formula	space group	case	theory	remark	result
WMoSe₄	Cmm2	Mo vacancy, in the growth limit that most favours this defect	r2SCAN+rVV10 with HSE06 band edges	further charges may be stable	ΔE_f(q = +2) with the Fermi energy at the VBM 3.42 eV; ΔE_f(q = 0) with the Fermi energy at the VBM 3.36 eV; ΔE_f(q = -1) with the Fermi energy at the VBM 3.86 eV; ΔE_f(q = -2) with the Fermi energy at the VBM 4.80 eV; ΔE_f(q = -3) with the Fermi energy at the VBM 6.17 eV
Sc₂TeS₂	Immm	S vacancy, in the growth limit that most favours this defect	r2SCAN+rVV10 with HSE06 band edges	further charges may be stable	ΔE_f(q = +2) with the Fermi energy at the VBM 0.45 eV; ΔE_f(q = +1) with the Fermi energy at the VBM 1.31 eV; ΔE_f(q = 0) with the Fermi energy at the VBM 2.54 eV
TlDySe₂	R-3m	interstitial Dy, in the growth limit that most favours this defect	r2SCAN+rVV10 with HSE06 band edges	-	ΔE_f(q = +3) with the Fermi energy at the VBM 1.31 eV; ΔE_f(q = +2) with the Fermi energy at the VBM 1.82 eV; ΔE_f(q = +1) with the Fermi energy at the VBM 2.35 eV; ΔE_f(q = 0) with the Fermi energy at the VBM 3.61 eV; ΔE_f(q = -1) with the Fermi energy at the VBM 5.09 eV
Mg₃HgS₄	Pmn2₁	Co substitutional on Mg, 2a site, fractional coordinates 0, 0.17, 0, growth limit where the defect forms most readily	r2SCAN with HSE06 band edges	-	ΔE_f(q = +3) with the Fermi energy at the VBM 0.02 eV; ΔE_f(q = +2) with the Fermi energy at the VBM -0.52 eV; ΔE_f(q = +1) with the Fermi energy at the VBM -0.49 eV; ΔE_f(q = 0) with the Fermi energy at the VBM 0.27 eV; ΔE_f(q = -1) with the Fermi energy at the VBM 3.41 eV; ΔE_f(q = -2) with the Fermi energy at the VBM 7.24 eV
Ba4TiSb4	P42/nmc	interstitial Ti, in the growth that favours it most	r2SCAN+rVV10 with HSE06 band edges	-	ΔE_f(q = -2) with the Fermi energy at the VBM 4.73 eV
Ba₂(BO₃)Br	P-3m1	Si substitutional on B, in the growth limit that most favours this defect	r2SCAN with HSE06 band edges	-	ΔE_f(q = +1) with the Fermi energy at the VBM -1.23 eV; ΔE_f(q = 0) with the Fermi energy at the VBM 1.71 eV; ΔE_f(q = -1) with the Fermi energy at the VBM 5.39 eV
marcasite-type RuTe2	Pnnm	Te vacancy, in the growth that favours it most	r2SCAN with HSE06 band edges	further charges may be stable	ΔE_f(q = -1) with the Fermi energy at the VBM 3.55 eV; ΔE_f(q = -2) with the Fermi energy at the VBM 4.22 eV; ΔE_f(q = -3) with the Fermi energy at the VBM 5.63 eV; ΔE_f(q = -4) with the Fermi energy at the VBM 7.09 eV
Sn₇GeO₁₆	Immm	interstitial H, in the growth limit that most favours this defect	r2SCAN with HSE06 band edges	-	ΔE_f(q = +1) with the Fermi energy at the VBM -1.91 eV; ΔE_f(q = 0) with the Fermi energy at the VBM 0.91 eV
InGa₃N₄	P3m1	interstitial N, host decomposition products as atomic reservoirs	r2SCAN with HSE06 band edges	-	ΔE_f(q = +1) with the Fermi energy at the VBM 2.66 eV; ΔE_f(q = 0) with the Fermi energy at the VBM 4.08 eV; ΔE_f(q = -1) with the Fermi energy at the VBM 6.00 eV
rocksalt quicklime	Fm-3m	F substitutional on O, in the growth limit that most favours this defect	r2SCAN with HSE06 band edges	further charges may be stable	ΔE_f(q = +1) with the Fermi energy at the VBM -3.79 eV; ΔE_f(q = 0) with the Fermi energy at the VBM 1.49 eV
Ba₂LaTaO₆	C2/m	K substitutional on Ba, in the growth limit that most favours this defect	r2SCAN with HSE06 band edges	-	ΔE_f(q = +1) with the Fermi energy at the VBM 0.40 eV; ΔE_f(q = 0) with the Fermi energy at the VBM 1.21 eV; ΔE_f(q = -1) with the Fermi energy at the VBM 2.12 eV
Ge₂S₃	Pnma	P substitutional on S, Wyckoff position 4c at (0.03, 0.25, 0.4), growth conditions giving the defect its lowest formation energy	r2SCAN+rVV10 with HSE06 band edges	further charges may be stable	ΔE_f(q = +1) with the Fermi energy at the VBM 1.16 eV; ΔE_f(q = -1) with the Fermi energy at the VBM 1.33 eV